amorphous InGaZnO4, O atom (of a hydroxyl; neighbours Zn at 2.04 Å (which has 4 O), Zn at 2.09 Å (5 O), In at 2.15 Å (6 O); H at 0.987 Å; 0.99 Å from the defect) at interstitial H (charge +1; as a hydroxyl; nearest metals Zn at 2.4 Å, Zn at 2.5 Å, Zn at 2.6 Å, In at 2.7 Å and Zn at 2.9 Å), smeared by 1 eV, energy axis anchored to the peak position measured for ZnO; r²SCAN with a full core hole (remark: such values missed their lab check; a learned potential made the glass; includes a lasting rearrangement of the glass); O K-edge onset energy (σ = 0.25 Mb) 533.76 eV; centroid energy of the O K-edge absorption spectrum between 528 and 548 eV 539.49 eV; position of the 1st of 2 absorption peaks at the O K edge 536.7 eV; O K-edge NEXAFS peak energy (2nd peak out of 2) 539.0 eV